Crystal; Case; Method; Remark; Eth (thermochemical, 0 K) [eV]
formation of the CO⁺/Mo(PF3)⁻ ion pair in electron collisions with free Mo(CO)(PF3) molecules; -; B2GP-PLYP-D3(BJ)//ωB97X-D3(BJ); "not checked against measurements; a ground state's spin is unsure"; 15.25
gas-phase dissociative electron attachment e⁻ + PdCp(OH) → Pd(OH) + Cp⁻; -; r2SCAN-D4//ωB97X-D3(BJ); "not checked against measurements; a ground state's spin is unsure"; 0.89
gas-phase dissociative electron attachment e⁻ + InMe(SiH3) → In(SiH3)⁻ + CH3; -; PBE0-D3(BJ)//ωB97X-D3(BJ); not checked against measurements; 0.48
gas-phase dissociative ionization e⁻ + AlH2(NMe3) → AlH2 + NMe3⁺ + 2 e⁻; -; r2SCAN-D4//ωB97X-D3(BJ); not checked against measurements; 8.69
dissociative attachment process e + ZrOCl2 → O + ZrCl2⁻ in the gas phase; -; ωB97M-V//ωB97X-D3(BJ); not checked against measurements; 5.99
gas-phase dissociative ionization e⁻ + PCl2(NHMe) → PCl(NHMe)⁺ + Cl + 2 e⁻; -; ωB97M-V//ωB97X-D3(BJ); not checked against measurements; 10.37
dissociative attachment process e + TaH2Cl2 → H + TaHCl2⁻ in the gas phase; -; ωB97M-V//ωB97X-D3(BJ); "not checked against measurements; a ground state's spin is unsure"; 1.91
gas-phase dissociative ionization e⁻ + ZnMeI → ZnI⁺ + CH3 + 2 e⁻; -; PBE0-D3(BJ)//ωB97X-D3(BJ); not checked against measurements; 11.30
gas-phase ion-pair formation e⁻ + TaF5(PMe3) → TaF4(PMe3)⁺ + F⁻ + e⁻; -; r2SCAN-D4//ωB97X-D3(BJ); not checked against measurements; 8.91
ReI3 + I⁻ channel of DEA to gaseous ReI4; -; ωB97M-V//ωB97X-D3(BJ); not checked against measurements; -0.98
Br⁺ fragment ion production via e⁻ + RuClBr → RuCl + Br⁺ + 2e⁻ in the gas phase; -; B2GP-PLYP-D3(BJ)//ωB97X-D3(BJ); "not checked against measurements; includes a large, rough spin-orbit shift"; 15.06
the gas-phase ion-pair formation e⁻ + CHF2OCH3 → CHF2O⁻ + CH3⁺ + e⁻; parent molecule: difluoromethyl methyl ether; r2SCAN-D4//ωB97X-D3(BJ); not checked against measurements; 10.07